First-principles data

| Crystal | System | Theory | Remark | Result |
|---|---|---|---|---|
| clean GaP (110) facet | reaction Mg (adatom) + Ga (top layer) → Mg (top layer) + Ga (adatom) (incorporation of an adatom), in-plane supercell area 1.25 nm² | rev-vdW-DF2//r2SCAN+rVV10 | not checked against measurements | ΔE of incorporation (negative = energetically favorable) -0.36 eV |
| clean GaSb(110) | reaction Te (adatom) + Sb (top layer) → Te (top layer) + Sb (adatom) (incorporation of an adatom), 1.58 nm² cell | r2SCAN+rVV10 | not checked against measurements | ΔE of incorporation (negative = energetically favorable) -0.27 eV |
| clean AlAs(110) | reaction Te (adatom) + As (top layer) → Te (top layer) + As (adatom) (incorporation of an adatom), 1.36 nm² cell | r2SCAN+rVV10 | not checked against measurements | energy of incorporation, negative if favored 0.03 eV |
| biaxially strained (−3.0%) clean Si(001)-(2×1) | reaction Te (adatom) + Si (top layer) → Te (top layer) + Si (adatom) (incorporation of an adatom), in-plane supercell area 2.22 nm² | rev-vdW-DF2//r2SCAN+rVV10 | not checked against measurements | ΔE of incorporation (negative = energetically favorable) 0.16 eV |
| clean GaAs (110) facet | reaction Mg (adatom) + Ga (top layer) → Mg (top layer) + Ga (adatom) (incorporation of an adatom), in-plane supercell area 1.35 nm² | r2SCAN+rVV10 | not checked against measurements | ΔE of incorporation (negative = energetically favorable) -0.40 eV |
| clean GaP(110) | reaction Be (adatom) + Ga (top layer) → Be (top layer) + Ga (adatom) (incorporation of an adatom), 1.25 nm² cell | HSE06-D3(BJ)//r2SCAN+rVV10 | not checked against measurements | energy of incorporation, negative if favored -1.36 eV |